DFT results

TlGa3AlP5 (R3m)
functional: PET-MAD-S 1.6+D3(BJ) (machine-learned potential)
formation energy: -0.39 eV per atom

Hf3Sn3N8 (P-6)
functional: r²SCAN
formation energy: -0.74 eV per atom

ordered Ba0.5Ca0.5HfO3 (P4/mmm)
functional: LAK
formation energy: -3.67 eV per atom

ordered SnS0.5Te0.25Se0.25 (Pm)
functional: rVV10
formation energy: -0.47 eV per atom